DFT results

Calculations on NbTi<sub>4</sub>CN<sub>4</sub> in No. 139 with PET-OMAD-S (machine-learned potential) yield a single-crystal elastic constant C44 of 127.5 GPa, a Poisson's ratio (Hill) of 0.241, an isotropic aggregate V<sub>P</sub> of 8.915 km s⁻¹, a polycrystalline transverse sound velocity of 5.204 km s⁻¹ and an elastic Debye temperature θ<sub>D</sub> of 806.2 K.